MoₓW₁₋ₓS₂ (x = 0.75)/MoS₂ bilayer by r²SCAN+rVV10 with HSE06 band edges -> band offset CBM(Mo₀.₇₅W₀.₂₅S₂) − CBM(MoS₂) 0.083 eV
WSTe on phosphorene by r²SCAN+rVV10 with HSE06 band edges -> band offset CBM(WSTe) − CBM(phosphorene) 0.785 eV
GeS on GaS by r²SCAN+rVV10 with HSE06 band edges -> band offset CBM(GeS) − CBM(GaS) 0.424 eV
WTeS/MoSi₂N₄ bilayer by r²SCAN+rVV10 with HSE06 band edges -> band offset CBM(WTeS) − CBM(MoSi₂N₄) -0.780 eV
In2Se3-tet/HfS₃ bilayer by r²SCAN+rVV10 with HSE06 band edges -> band offset CBM(In₂Se₃-tet) − CBM(HfS₃) 0.627 eV
WTe₂/WSeTe bilayer by r²SCAN+rVV10 with HSE06 band edges -> band offset CBM(WTe₂) − CBM(WSeTe) -0.388 eV
HgI₂/GaS bilayer by r²SCAN+rVV10 with HSE06 band edges -> band offset CBM(HgI₂) − CBM(GaS) -0.401 eV
WTeS/MoSTe bilayer by r²SCAN+rVV10 with HSE06 band edges -> band offset CBM(WTeS) − CBM(MoSTe) -1.032 eV
HfS₂/SbI₃ bilayer by r²SCAN+rVV10 with HSE06 band edges -> band offset CBM(HfS₂) − CBM(SbI₃) -0.823 eV
MoSeTe/MoₓW₁₋ₓSe₂ (x = 0.5) bilayer by r²SCAN+rVV10 with HSE06 band edges -> band offset CBM(MoSeTe) − CBM(Mo₀.₅W₀.₅Se₂) 0.222 eV
GaSe/antimonene bilayer by r²SCAN+rVV10 with HSE06 band edges -> band offset CBM(GaSe) − CBM(antimonene) 0.038 eV
In2Se3-tet/WTe₂ bilayer by r²SCAN+rVV10 with HSE06 band edges -> band offset CBM(In₂Se₃-tet) − CBM(WTe₂) -0.345 eV